DFT results

amorphous In-Ga-O with In:Ga = 1:1, In atom (with a share of the trapped electrons; neighbours O at 2.11, 2.20, 2.24 and 2.33 Å; nearest metal In at 2.66 Å; 3.5 Å from the defect) at interstitial H (charge -1; as a hydroxyl; nearest metals Ga at 2.3 Å, Ga at 2.6 Å, In at 2.6 Å, Ga at 2.6 Å and In at 2.7 Å) by r2SCAN (remark: a learned potential made the glass; metals trap two of the electrons, and in HSE06 such forms are almost never as stable as charge +1; includes a lasting rearrangement of the glass) → gain of s electrons in the atom's sphere (relative to the same atom without the defect) 0.15
amorphous In-Ga oxide (In:Ga = 3:1), In atom (with a share of the trapped electrons; neighbours O at 2.18, 2.24, 2.29 and 2.33 Å; nearest metal In at 3.00 Å; 2.67 Å from the defect) at an O vacancy holding one H (charge -1; as H on metal; the missing O was bonded to 3 In and 1 Ga; nearest metals In at 2.1 Å, In at 2.2 Å, Ga at 2.5 Å, In at 2.7 Å and In at 3.6 Å) by r2SCAN (remark: a learned potential made the glass; it may ionize in a larger cell; metals trap two of the electrons, and in HSE06 such forms are almost never as stable as charge +1) → gain of s electrons in the atom's sphere (relative to the same atom without the defect) 0.24
amorphous In-Zn oxide (In:Zn = 2:1), In atom (with a share of the trapped electrons; neighbours O at 2.12, 2.15, 2.18 and 2.22 Å; nearest metal In at 2.78 Å; 1.96 Å from the defect) at an O vacancy (charge 0; the missing O was bonded to 3 In; nearest metals In at 1.9 Å, In at 2.0 Å, In at 2.5 Å, Zn at 3.0 Å and Zn at 3.1 Å) by r2SCAN (remark: a learned potential made the glass) → gain of s electrons in the atom's sphere (relative to the same atom without the defect) 0.10
amorphous InGaZnO_x (In/Ga/Zn molar ratio 1/4/1), In atom (with a share of the trapped electrons; neighbours O at 2.22, 2.31, 2.32 and 2.45 Å; nearest metal In at 2.84 Å; 3.53 Å from the defect) at interstitial H (charge -1; as a hydroxyl; nearest metals Zn at 2.7 Å, In at 2.7 Å, In at 3.1 Å, Zn at 3.2 Å and Ga at 3.3 Å) by r2SCAN (remark: a learned potential made the glass; metals trap two of the electrons, and in HSE06 such forms are almost never as stable as charge +1) → gain of s electrons in the atom's sphere (relative to the same atom without the defect) 0.23
amorphous In-Ga-O with In:Ga = 1:5, Ga atom (with a share of the trapped electrons; neighbours O at 1.81, 1.89 and 1.91 Å; nearest metal In at 2.48 Å; 2.23 Å from the defect) at an O vacancy holding one H (charge -1; as H on metal; the missing O was bonded to 1 In and 2 Ga; nearest metals In at 1.8 Å, Ga at 2.0 Å, Ga at 2.2 Å, Ga at 3.3 Å and Ga at 3.5 Å) by r2SCAN (remark: a learned potential made the glass; metals trap two of the electrons, and in HSE06 such forms are almost never as stable as charge +1) → gain of s electrons in the atom's sphere (relative to the same atom without the defect) 0.11
amorphous InGaZnO_x (In/Ga/Zn molar ratio 1/3/6), Ga atom (with a share of the trapped electrons; neighbours O at 1.88, 1.90 and 1.90 Å; nearest metal Ga at 2.39 Å; 1.27 Å from the defect) at an O vacancy with one H 3.7 Å away (charge -1; as H on metal; the missing O was bonded to 1 Ga and 3 Zn; the metals nearest to the vacant site are Ga at 1.3 Å, Ga at 1.7 Å, Zn at 2.3 Å, Zn at 3.3 Å and Zn at 3.4 Å) by r2SCAN (remark: a learned potential made the glass; metals trap two of the electrons, and in HSE06 such forms are almost never as stable as charge +1) → gain of s electrons in the atom's sphere (relative to the same atom without the defect) 0.10
amorphous In-Ga oxide (In:Ga = 2:1), In atom (with a share of the trapped electrons; neighbours O at 2.12, 2.21 and 2.28 Å; nearest metal In at 3.28 Å; 3.05 Å from the defect) at an O vacancy holding one H (charge -1; as H on metal; the missing O was bonded to 2 In and 1 Ga; nearest metals Ga at 1.9 Å, In at 2.2 Å, In at 2.3 Å, In at 3.0 Å and In at 3.6 Å) by r2SCAN (remark: a learned potential made the glass; it may ionize in a larger cell; metals trap two of the electrons, and in HSE06 such forms are almost never as stable as charge +1; includes a lasting rearrangement of the glass) → gain of s electrons in the atom's sphere (relative to the same atom without the defect) 0.29
amorphous Ga-Zn oxide (Ga:Zn = 1:5), Ga atom (with a share of the trapped electrons; neighbours O at 1.83, 1.85 and 1.99 Å; nearest metal Ga at 2.42 Å; 1.27 Å from the defect) at an O vacancy (charge 0; the missing O was bonded to 2 Ga and 1 Zn; nearest metals Ga at 1.3 Å, Ga at 1.5 Å, Zn at 2.6 Å, Zn at 3.1 Å and Zn at 3.1 Å) by r2SCAN (remark: a learned potential made the glass) → gain of s electrons in the atom's sphere (relative to the same atom without the defect) 0.10